How well do first-principles methods describe TcO2 (P21/c)?

Density
- measured: 6.9 g/cm³
- calculated, PBEsol: 6.907 g/cm³
- calculated, r2SCAN: 6.67 g/cm³
- calculated, r2SCAN+rVV10: 6.74 g/cm³

Formation energy
- measured: -434.3 kJ/mol, or -1.5 eV/atom (formation enthalpy, 298 K)
- measured: -103.5 kcal/mol, or -1.496 eV/atom (formation enthalpy, 298 K)
- measured: -103.4 kcal/mol, or -1.495 eV/atom (formation enthalpy, 298 K)
- measured: -103.7 kcal/mol, or -1.499 eV/atom (formation enthalpy, 298 K)
- calculated, PBEsol: -1.62 eV/atom
- calculated, SevenNet-l3i5 (machine-learned potential): -1.396 eV/atom
- calculated, r2SCAN+rVV10: -1.709 eV/atom
- calculated, r2SCAN: -1.667 eV/atom
- calculated, PBE: -1.439 eV/atom
- calculated, optB86b-vdW: -1.674 eV/atom
- calculated, revPBE: -1.35 eV/atom
- calculated, MACE-MPA-0 (machine-learned potential): -1.573 eV/atom